Calculated properties

the sublimation Mo2Cl10(s) → Mo2Cl10(g), molecular crystal, space group C2/m, 3 formula units per primitive cell | rev-vdW-DF2 (remark: this method missed its lab check on differences between like compounds; the crystal's electronic state is unsure; this functional's sublimation energies depend on the pseudopotentials) | static-lattice sublimation energy 140.7 kJ mol⁻¹ | heat of sublimation at 298 K 135.9 kJ mol⁻¹ | negative of the intermolecular contribution to the lattice energy (−U_inter) 143.3 kJ mol⁻¹ | single-molecule energy change on optimisation in vacuo from the solid-state geometry -2.6 kJ mol⁻¹